Calculated properties

1. InGaZnO₄ (amorphous, low density, 4.75 g/cm³), Zn atom (bonded to 4 O; 3.31 Å from the defect) at interstitial H (charge -1; as H on metal; nearest metals Ga at 1.6 Å, In at 2.3 Å, Zn at 2.7 Å, Ga at 3.0 Å and Ga at 3.0 Å): r2SCAN (remark: such values missed their lab check; a learned potential made the glass; usually not the lowest form at this charge; includes a lasting rearrangement of the glass; the sign means little, as η is near 1) ⁶⁷Zn C_Q -13.0 MHz, quadrupolar asymmetry parameter η_Q 0.97